Within r2SCAN+U, orthorhombic Li5VO(PO4)2 [Ibam] is found to have a mean net atomic charge of Li from Bader analysis of 0.90 e, a mean net atomic charge of V from Bader analysis of 1.96 e, a mean net atomic charge of P from Bader analysis of 3.88 e and a mean net atomic charge of O from Bader analysis of -1.58 e.

MnNiRhIn [F-43m] was studied in DFT (r2SCAN), where its net magnetization equals 1.26 μB per atom.